In-Ga-O in the amorphous phase (In:Ga at. ratio 1:5), O atom (neighbours Ga at 1.85 Å (which has 4 O), Ga at 1.90 Å (5 O), In at 2.10 Å (6 O); 2.37 Å from the defect) at an O vacancy (charge +2; the missing O was bonded to 1 In and 2 Ga; nearest metals In at 2.3 Å, Ga at 2.5 Å, Ga at 2.9 Å, Ga at 3.1 Å and Ga at 3.3 Å), 1 eV broadening, energies calibrated against the measured ZnO peak by r2SCAN with a full core hole (remark: such values missed their lab check; a learned potential made the glass; includes a lasting rearrangement of the glass) → oxygen K-edge photoabsorption onset (defined by σ reaching 0.25 Mb) 532.11 eV, centre of gravity of the oxygen K-edge X-ray absorption spectrum over 528–548 eV 539.01 eV, 1st peak energy in O K-XANES (of 5 peaks) 533.6 eV, E$_{peak}$ (O K-edge XAS, 2nd of 5 peaks) 535.1 eV, energy of the 3rd of 5 peaks in the O K-edge XAS spectrum 537.4 eV, O K-edge NEXAFS peak position (4th of 5) 541.1 eV
La$_2$O$_3$ in the amorphous state, reaction La-O + H2 → La-H + H-O of one molecule with one La-O bond, one representative 2.86 Å bond, the attacked lanthanum having 8 O neighbours and the leaving O having 4 La neighbours at 92°, 93° and 159° from the bond, in the reacted configuration by r2SCAN+rVV10 (remark: a learned potential made the glass; other bonds change too; the molecule falls apart with no barrier) → interatomic distance from the attacked La center to the leaving-group O 3.53 angstrom, La–H distance (attacked atom to the molecule's attacking atom) 2.38 angstrom, distance d(H–H) between the molecule's attacking atom and the atom being transferred 1.40 angstrom, interatomic distance between the departing O and the migrating H 0.99 angstrom
bare VN(100), recoil ejection of V from the surface, kick along the outward normal to the V atom, which has 5 V-N bonds to the surface and lies 0.33 Å below the highest atom, 0.67 nm² cell at 0 K, one trajectory after a recoil of 8.125 eV by r2SCAN molecular dynamics → displacement of V along the outward surface normal after 9.58 fs 0.52 angstrom, displacement of V along the outward surface normal after 20.09 fs 1.06 angstrom, displacement of V along the outward surface normal after 29.65 fs 1.50 angstrom, displacement of V along the outward surface normal after 43.39 fs 2.03 angstrom, displacement of V along the outward surface normal after 60.09 fs 2.52 angstrom, displacement of V along the outward surface normal after 82.55 fs 3.03 angstrom
clean Si-Co-Si trilayer-terminated CoSi$_2$(111), Cl atom (bonded to Ga, and to Si of the surface; one of 2 alike) of intact adsorbed GaCl3, adsorbed at a surface density of 0.91 × 10¹⁴ per cm² by r2SCAN ΔSCF on r2SCAN+rVV10 geometries (remark: its lab check passed, but had no case like this; partly dissociated, with a bond stretched by over 18%; at best metastable, as a reacted form is lower) → Cl 2p3/2 binding energy (referenced to the Fermi level, calibrated to one measured line) 198.69 eV
zero-bias junction of w-Al$_{0.67}$Sc$_{0.33}$N(0001) with Ti-terminated TiN(111) on both sides, 8 cation planes thick, ordered alloy with zigzag chains of the rarer cation, rock-salt TiN strained to fit the film, abrupt single-domain model, with Sc in place of all the outermost cations at its top interface, at the top electrode by r2SCAN+rVV10 (remark: this method missed its lab check; the electrode is strained by up to 5.6%; carriers spilled into the film in r2SCAN+rVV10, so barriers and fields reflect a pinned band edge, not the interface; includes any change in the interface's bonding) → Δφ$_{Bn}$ on switching P from pointing toward the electrode to pointing away from it -2.10 eV, λ$_{eff}$ -0.078 angstrom
adsorbate-free wurtzite-type ZnO(10$\bar{1}$0), etch step SF4(g) → F (on 2 Zn) + SF3 (on 1 O) (SF4 breaking its S-F bond), 1.34 nm² slab model by r2SCAN+rVV10 → highest occupied level of the slab relative to the vacuum level before reaction -5.91 eV, lowest unoccupied level of the slab relative to the vacuum level before reaction -4.68 eV, out-of-plane dipole change per cell with the reaction products still adsorbed (relative to the surface before reaction, positive outwards) -0.34 e Å
adsorbate-free W(110) surface, ordered monolayer of the alcohol C10H5F17O (R-OH → RO* + ½ H2, R = 1H,1H,2H,2H-perfluorodecyl), Γ = 3.54 molecules nm⁻², 1/cell by BEEF-vdW on rev-vdW-DF2 geometries (remark: not checked against measurements) → reaction energy per molecule relative to the uncoated surface and gas-phase molecules (negative = favorable) -2.06 eV, bare-surface work function Φ$_0$ 5.06 eV
MgO, Ga–Ga complex (Ga$_{Mg}$–Ga$_{Mg}$), charge +1, spin 1/2, about C2v symmetry, nucleus: Ga with 6 O at 2.03 to 2.04 Å, part of the defect, 3.07 Å from the atom with the most spin by HSE (remark: this charge is never the stable one) → C$_Q$(⁶⁹Ga) 2.63 MHz, electric field gradient asymmetry parameter 0.01, Voronoi spin population of the atom 0.005 electrons, l = 0 projected spin population in the atom's PAW sphere 0.005 electrons, l = 1 component of the spin population in the atom's PAW sphere -0.001 electrons, atomic d spin population ρ$_d$ (PAW sphere) -0.001 electrons
oxygen vacancy near the HfSiO$_4$/Si(001) interface, interface 1: HfSiO$_4$/top Si(001) face, depth into amorphous HfSiO$_4$: 4.0 Å, site coordination: 2 Hf + 1 Si by HSE (remark: one site in one model; includes a wider rearrangement of the stack; a nearby site is lower; a lower state of another sort isn't counted; the defect moves or rebonds away from this site; not converged with the cell's size; a lower structure may be missing; this method missed its lab check) → effective correlation energy U for defect charge q = +1 0.33 eV
GaN, Al–Mg complex (Al$_{Ga}$–Mg$_{Ga}$), charge 0, spin 1/2, about C1 symmetry, nucleus: Mg with 4 N at 2.04 to 2.05 Å, part of the defect, 2.05 Å from the atom with the most spin by r2SCAN on HSE06 geometries (remark: may not be the lowest state of this charge; not fully relaxed; the cell is far too small for this state; the isotropic part lacks core polarization) → ²⁵Mg Fermi contact term a$_{iso}$ 1.19 MHz, anisotropic ²⁵Mg hyperfine coupling constant b (A∥ = a + 2b) -0.15 MHz
reaction 2 MoOCl4(g) + 3 H2(g) → Mo(s) + MoO2Cl2(g) + 6 HCl(g) by r2SCAN+rVV10//rev-vdW-DF2 (remark: this method missed its lab check, putting depositions too far uphill) → electronic energy change of the reaction, ΔE 1.06 eV, ΔG at 200 °C with each gas at 1 bar -0.45 eV, ΔG at 300 °C with each gas at 1 bar -0.77 eV, ΔG at 400 °C with each gas at 1 bar -1.07 eV
bare ($\bar{1}$11) surface of monoclinic HfO$_2$, Al atom (bonded to O and 2 C, and to O of the surface) of intact adsorbed AlMe2(OiPr), adsorbed at a surface density of 0.76 × 10¹⁴ per cm² by PBEsol ΔSCF on r2SCAN+rVV10 geometries (remark: its lab check passed, but had no case like this; its calibration, in a metal, may not carry over) → BE(Al 2p3/2) relative to E$_{vac}$ of the surface prior to adsorption (single-line experimental calibration) 78.17 eV
•N≡Si2Al dangling bond with the N replaced by Se, near the interface of Si$_3$N$_4$ on polar-face Al$_{0.25}$Ga$_{0.75}$N, 1.1 Å inside a-Si$_3$N$_4$, from interface 1, the metal face (0001) of Al$_{0.25}$Ga$_{0.75}$N against Si$_3$N$_4$ by HSE (remark: one site in one model) → net spin magnetic moment in charge state +1 1 μ_B, distance from the Se atom to its nearest bonded neighbor, Si, in the +1 charge state 2.286 angstrom, net atomic charge on the Se atom from IAO population analysis, charge state +1 -0.17 e, Hirshfeld spin moment of the N atom carrying the most spin, charge state +1 0.43 μ_B
F-43m CdTe containing 9.0×10²⁰ cm⁻³ of I_Te defects (6.25% of Te sites), periodic dopant array, charge state q = 0, cell fixed to the undoped r2SCAN+rVV10 lattice, no SOC by LAK on r2SCAN geometries (remark: the same calculation in HSE06 missed its lab check; the sampled k-points may miss some valleys) → ε$_F$ − ε$_v$ 2.504 eV, increase in the optical gap ΔE$_g$,opt 1.204 eV, conduction-electron optical mass m$_{opt}$ 0.369 mₑ, unscreened plasma frequency 1.84 eV
SiO$_2$ (α-cristobalite) (101) having 4.9 F per nm², with HF added at 4.9 per nm², recoil ejection of H from the surface, kick along the outward normal to the H atom and not to its ligands, which has 1 H-F bond to the surface or its ligands and lies 1.16 Å below the highest atom, 1.63 nm² cell at 0 K, one trajectory after a recoil of 7.445 eV by r2SCAN molecular dynamics → potential energy gain after 28.71 fs 6.38 eV
V_O with NH added, near the amorphous HfO$_2$/amorphous In$_2$O$_3$ interface, d$_{int}$ = 1.0 Å (in a-HfO$_2$, from interface #1) by HSE (remark: one site in one model; the passivant doesn't stay bonded at the defect; the defect moves or rebonds away from this site; its depth differs with its charge; this method missed its lab check) → A$_{iso}$(14N) of the atom with the highest spin population, q = +5 42.8 MHz
In-Zn-O in the amorphous phase (In:Zn at. ratio 1:2), O atom (bonded to 2 In and 2 Zn; 3.35 Å from the defect) at an O vacancy (charge 0; the missing O was bonded to 2 In and 1 Zn; nearest metals In at 1.6 Å, Zn at 1.6 Å, In at 2.1 Å, Zn at 2.9 Å and Zn at 3.2 Å) by r²SCAN (remark: such values missed their lab check; a learned potential made the glass) → oxygen-17 quadrupolar coupling C_Q -3.58 MHz, quadrupolar asymmetry parameter η$_Q$ 0.17
diffusion of the pair of substitutional Co and a vacancy on Ni sites in bulk MnP-type NiSi by RPBE (remark: not checked against measurements) → activation barrier for migration 2.45 eV
In$_2$O$_3$ in the amorphous state, In atom (bonded to 5 O; 3.75 Å from the defect) at an O vacancy with one H 3.8 Å away (charge -1; as H on metal; the missing O was bonded to 3 In; the metals nearest to the vacant site are In at 1.8 Å, In at 1.9 Å, In at 2.2 Å, In at 3.5 Å and In at 3.5 Å) by r²SCAN (remark: such values missed their lab check, which had only other elements; a learned potential made the glass; it may ionize in a larger cell; metals trap two of the electrons, and in HSE06 such forms are almost never as stable as charge +1) → ¹¹⁵In nuclear quadrupole coupling constant (C_Q) -377 MHz, quadrupolar asymmetry parameter η$_Q$ 0.63
Cp adsorbed on Ir(211) precovered with 5.5 O per nm², 1.09 nm² cell by rev-vdW-DF2 (remark: this method missed its lab check on clean surfaces) → formation energy w.r.t. CH$_4$(g) + H$_2$(g) 4.29 eV, change in E$_{ads}$ with respect to the pristine surface (positive = less strongly bound) 1.14 eV
interstitial H atom close to the interface between Al$_2$O$_3$ and 4H-SiC(0001), depth 2.4 Å in the amorphous Al$_2$O$_3$ from interface 2 with the C-face (000$\bar{1}$) 4H-SiC, bonds to 1 O when charged +1, to 2 Al when charged -1 by r²SCAN (remark: one site in one model; its depth differs with its charge; the same calculation in HSE06 missed its lab check) → defect level (+1/-1) above E$_V$ of 4H-SiC 1.32 eV
Ga-Zn-O in the amorphous phase (Ga:Zn at. ratio 5:1), Ga atom (with a share of the trapped electrons; neighbours O at 1.86, 1.93 and 1.94 Å; nearest metal Ga at 2.51 Å; 2.6 Å from the defect) at interstitial H (charge -1; as a hydroxyl; nearest metals Zn at 2.5 Å, Ga at 2.5 Å, Ga at 2.5 Å, Ga at 2.6 Å and Ga at 2.8 Å) by r2SCAN ΔSCF (remark: not checked against measurements; a learned potential made the glass; metals trap two of the electrons; includes a lasting rearrangement of the glass; without the cell's charged background, about 0.2 eV higher per unit of positive charge) → XPS chemical shift ΔE$_b$ of the Ga 2p level relative to its mean in the defect-free film -0.18 eV
substitutional Gd_Hf defect at the (110) 180° domain wall of Pca2_1 HfO$_2$, tetragonal sense reversed at the wall, polar layers in step, q = -1, defect at (0, 0, 0) of the non-polar parent cell, 73 Å²/defect of wall, moving wall with O passing the cation plane by r2SCAN on r2SCAN+rVV10 geometries (remark: not checked against measurements; depends on the cell's width; uncorrected for its images' field, which can attract the wall) → overall DW propagation barrier across the defect site (easier direction) 0.367 eV, overall barrier to wall passage through the defect, higher-barrier direction 0.425 eV
ReF$_6$ + SiH(CH$_3$)$_3$ → ReHF$_5$ + SiF(CH$_3$)$_3$ (gas-phase ligand exchange) by transition-state theory with Eckart tunneling on ωB97M-V//ωB97X-D3(BJ) (remark: not checked against measurements; part of the path wasn't followed, so the barrier may be higher; strong spin-orbit coupling is left out) → log10 of the per-collision reaction probability at 100 °C in the high-pressure limit -10.4, log10 of the per-collision reaction probability at 200 °C in the high-pressure limit -9.4, log10 of the per-collision reaction probability at 300 °C in the high-pressure limit -8.7, log10 of the per-collision reaction probability at 400 °C in the high-pressure limit -8.2